First-principles data

[PBEsol+DMFT] Ir3Pd2 (I4/mmm, #139): largest screened d-shell local moment in the paramagnetic phase = 0.048 Bohr magnetons, largest unscreened (instantaneous) d-shell local moment = 0.806 Bohr magnetons, quasiparticle mass renormalization = 1.030
[PBEsol+DMFT] LaFeIrGa2 (I-4m2, #119): largest screened d-shell local moment in the paramagnetic phase = 2.084 Bohr magnetons, largest unscreened (instantaneous) d-shell local moment = 2.476 Bohr magnetons
[PBEsol+DMFT] Zr2TiCrN4 (Imma, #74): largest screened d-shell local moment in the paramagnetic phase = 1.974 Bohr magnetons, largest unscreened (instantaneous) d-shell local moment = 2.494 Bohr magnetons
[PBEsol+DMFT] Nb3W4Mo (P4/mmm, #123), -3% uniaxial deformation along [110]: largest screened d-shell local moment in the paramagnetic phase = 0.049 Bohr magnetons, largest unscreened (instantaneous) d-shell local moment = 1.718 Bohr magnetons, quasiparticle mass renormalization = 1.034
[PBEsol+DMFT] mawsonite Cu6Fe2SnS8, +1.5% (001) biaxial strain (remark: not the ground state): largest screened d-shell local moment in the paramagnetic phase = 2.784 Bohr magnetons, largest unscreened (instantaneous) d-shell local moment = 2.970 Bohr magnetons
[PBEsol+DMFT] LaMn2Sn2 (I4/mmm, #139) (remark: not the ground state): largest screened d-shell local moment in the paramagnetic phase = 3.459 Bohr magnetons, largest unscreened (instantaneous) d-shell local moment = 3.615 Bohr magnetons
[PBEsol+DMFT] VMn3Se6 (R-3, #148), (0001) biaxial strain, ε∥ = +1.6%, ε⊥ = 0: largest screened d-shell local moment in the paramagnetic phase = 4.169 Bohr magnetons, largest unscreened (instantaneous) d-shell local moment = 4.257 Bohr magnetons
[PBEsol+DMFT] Sc2MnNi2 (Immm, #71) (remark: not the ground state): largest screened d-shell local moment in the paramagnetic phase = 3.336 Bohr magnetons, largest unscreened (instantaneous) d-shell local moment = 3.516 Bohr magnetons
[PBEsol+DMFT] CrCoPt6 (P4mm): largest screened d-shell local moment in the paramagnetic phase = 3.359 Bohr magnetons, largest unscreened (instantaneous) d-shell local moment = 3.646 Bohr magnetons
[PBEsol+DMFT] FePt6Zn (P4/mmm, #123): largest screened d-shell local moment in the paramagnetic phase = 2.827 Bohr magnetons, largest unscreened (instantaneous) d-shell local moment = 2.985 Bohr magnetons
[PBEsol+DMFT] Cr4Al3 (I4/mmm), -1.6% biaxial strain in the (001) plane: largest screened d-shell local moment in the paramagnetic phase = 0.625 Bohr magnetons, largest unscreened (instantaneous) d-shell local moment = 2.116 Bohr magnetons, quasiparticle mass renormalization = 1.537
[PBEsol+DMFT] L12 Mn3Ge (Pm-3m), +0.8% biaxial strain in the (111) plane: largest screened d-shell local moment in the paramagnetic phase = 2.922 Bohr magnetons, largest unscreened (instantaneous) d-shell local moment = 3.256 Bohr magnetons
[PBEsol+DMFT] NiCo2CuSn4 (C2/m): largest screened d-shell local moment in the paramagnetic phase = 0.193 Bohr magnetons, largest unscreened (instantaneous) d-shell local moment = 1.373 Bohr magnetons, quasiparticle mass renormalization = 1.315
[PBEsol+DMFT] PtNi (R-3m, #166): largest screened d-shell local moment in the paramagnetic phase = 0.523 Bohr magnetons, largest unscreened (instantaneous) d-shell local moment = 1.054 Bohr magnetons, quasiparticle mass renormalization = 2.396
[PBEsol+DMFT] MnFeNi4Ga2 (P4/mmm, #123), +2% uniaxial deformation along [001]: largest screened d-shell local moment in the paramagnetic phase = 3.495 Bohr magnetons, largest unscreened (instantaneous) d-shell local moment = 3.655 Bohr magnetons
[PBEsol+DMFT] MAX-phase Ti2GaC, -2.4% uniaxial deformation along [0001]: largest screened d-shell local moment in the paramagnetic phase = 0.047 Bohr magnetons, largest unscreened (instantaneous) d-shell local moment = 1.549 Bohr magnetons, quasiparticle mass renormalization = 1.109
[PBEsol+DMFT] RuGaCl6 (R-3): largest screened d-shell local moment in the paramagnetic phase = 0.899 Bohr magnetons, largest unscreened (instantaneous) d-shell local moment = 1.464 Bohr magnetons
[PBEsol+DMFT] Cu7Fe (I4/mmm, #139): largest screened d-shell local moment in the paramagnetic phase = 2.381 Bohr magnetons, largest unscreened (instantaneous) d-shell local moment = 2.580 Bohr magnetons
[PBEsol+DMFT] Ta3NbW2C3 (P3m1, #156): largest screened d-shell local moment in the paramagnetic phase = 0.037 Bohr magnetons, largest unscreened (instantaneous) d-shell local moment = 1.684 Bohr magnetons, quasiparticle mass renormalization = 1.014
[PBEsol+DMFT] PdO2F2 (P-1, #2): largest screened d-shell local moment in the paramagnetic phase = 0.000 Bohr magnetons, largest unscreened (instantaneous) d-shell local moment = 1.164 Bohr magnetons
[PBEsol+DMFT] ZrCoNi2Al4 (P4/mmm, #123), at the lattice parameters of TiCoNi2Al4: largest screened d-shell local moment in the paramagnetic phase = 0.339 Bohr magnetons, largest unscreened (instantaneous) d-shell local moment = 1.495 Bohr magnetons, quasiparticle mass renormalization = 1.276
[PBEsol+DMFT] Ti4N3SO (Cm, #8), -0.8% (001) biaxial strain: largest screened d-shell local moment in the paramagnetic phase = 0.106 Bohr magnetons, largest unscreened (instantaneous) d-shell local moment = 1.443 Bohr magnetons, quasiparticle mass renormalization = 1.175
[PBEsol+DMFT] Rb2CsRuF6 (Fm-3m, #225): largest screened d-shell local moment in the paramagnetic phase = 0.961 Bohr magnetons, largest unscreened (instantaneous) d-shell local moment = 1.232 Bohr magnetons
[PBEsol+DMFT] Fe5Al3 (Cmmm), +0.75% uniaxial strain along [001]: largest screened d-shell local moment in the paramagnetic phase = 2.075 Bohr magnetons, largest unscreened (instantaneous) d-shell local moment = 2.448 Bohr magnetons
[PBEsol+DMFT] CoIr (P3m1, #156): largest screened d-shell local moment in the paramagnetic phase = 0.772 Bohr magnetons, largest unscreened (instantaneous) d-shell local moment = 1.626 Bohr magnetons, quasiparticle mass renormalization = 1.936
[PBEsol+DMFT] SnMo2Se2Te4 (P3m1): largest screened d-shell local moment in the paramagnetic phase = 0.052 Bohr magnetons, largest unscreened (instantaneous) d-shell local moment = 1.825 Bohr magnetons, quasiparticle mass renormalization = 1.040
[PBEsol+DMFT] spinel CuRh2S4 (Fd-3m, #227): largest screened d-shell local moment in the paramagnetic phase = 0.052 Bohr magnetons, largest unscreened (instantaneous) d-shell local moment = 1.193 Bohr magnetons, quasiparticle mass renormalization = 1.026
[PBEsol+DMFT] Ta12FeOs3 (I4/mmm, #139): largest screened d-shell local moment in the paramagnetic phase = 0.721 Bohr magnetons, largest unscreened (instantaneous) d-shell local moment = 1.907 Bohr magnetons, quasiparticle mass renormalization = 1.242
[PBEsol+DMFT] FeSn8 (P-62m, #189): largest screened d-shell local moment in the paramagnetic phase = 0.629 Bohr magnetons, largest unscreened (instantaneous) d-shell local moment = 1.849 Bohr magnetons, quasiparticle mass renormalization = 1.294
[PBEsol+DMFT] Fe7Co2Al3 (Immm, #71), ordered Immm structure with 67% unlike-atom pairs: largest screened d-shell local moment in the paramagnetic phase = 2.137 Bohr magnetons, largest unscreened (instantaneous) d-shell local moment = 2.498 Bohr magnetons
[PBEsol+DMFT] FeMg5Cd (Ama2, #40) (remark: not the ground state): largest screened d-shell local moment in the paramagnetic phase = 1.521 Bohr magnetons, largest unscreened (instantaneous) d-shell local moment = 2.055 Bohr magnetons, quasiparticle mass renormalization = 2.557
[PBEsol+DMFT] MnAu2Sn (Fm-3m, #225), -1.5% uniaxial deformation along [111]: largest screened d-shell local moment in the paramagnetic phase = 3.787 Bohr magnetons, largest unscreened (instantaneous) d-shell local moment = 3.871 Bohr magnetons